DFT results

Q: What does r2SCAN+rVV10 give for GaVP4O14 in P2_1?
A: The E_form is -2.36 eV atom⁻¹.

Q: What does r²SCAN give for Ru2Ni8PrLa in Pmm2 (remark: 4f moments left out)?
A: The net magnetization is 0.57 Bohr magnetons per atom.

Task: estimate the r2SCAN+rVV10 result for argutite (GeO2).
Answer: net magnetization 0.00 Bohr magnetons per atom

Q: What does r²SCAN give for ordered Hf0.75Zr0.25C in Pm-3m?
A: The modulus of rigidity (G) is 189 GPa and the modulus of elasticity in tension is 449 GPa.

Q: What does r²SCAN give for Ru3Li in P-3m1?
A: The volume is 14.1 Å3/atom.

Task: estimate the r2SCAN+rVV10 result for ZrBeTe in P-3m1.
Answer: theoretical density 6.01 g/cm3, signed distance to the hull of all other phases (positive above) 241 meV/atom, cohesive energy (E_coh) 4.65 eV atom⁻¹ and electronic DOS g(E_F) 0.71 per eV per atom

Task: estimate the r²SCAN result for RhMnB2 in P2_1/c.
Answer: E_form -0.35 eV atom⁻¹

Q: What does r2SCAN+rVV10, against HSE06's band edges give for a Li_Mg center in ordered Mg0.75Hg0.25Se in P-43m?
A: The energy separation between the deepest defect level and the nearest band edge is 0.61 eV, the donor level below the CBM is 1.86 eV and the depth of the impurity acceptor level above the top of the valence band is 0.61 eV.

Q: What does r²SCAN give for ReCaO4 in I4_1/amd?
A: The net magnetization is 0.00 Bohr magnetons per atom.

Task: estimate the r²SCAN result for Sr2LaV2O7 in I4/mmm.
Answer: net magnetization 0.00 Bohr magnetons per atom

Q: What does r²SCAN give for Cr2VB4 in Immm?
A: The theoretical density is 5.76 g/cm3, the signed distance to the hull of all other phases (positive above) is 4 meV/atom, the cohesive energy (E_coh) is 5.78 eV atom⁻¹ and the electronic DOS g(E_F) is 0.60 per eV per atom.

Task: estimate the r²SCAN result for the (001) surface of ZrPd2 in I4/mmm.
Answer: WF 4.49 eV